First-principles data

rhombohedral C7Nb2Ta5 (R-3m, No. 166), Cl at the C position (ClC) (site 3 of 4), 4.76% Cl doping
functional: HSE12s
density of electronic states g(E) within roughly 0.4 eV on either side of the Fermi level: 0.267 states/eV per atom

tetragonal B2CNi2Sm(100) (I4/mmm, No. 139), 7.2 Å thick
functional: DFT-HSE06
remark: doubtful: it includes the strain energy of another functional's geometry
surface energy γ: 1.9 J/m2